Computed values

Cs2Hg3Te4 (P42/mcm, no. 132) (non-spin-polarized) was studied in r2SCAN+rVV10, where its density equals 6.80 g/cm³ and its cohesive energy equals 2.12 eV/atom.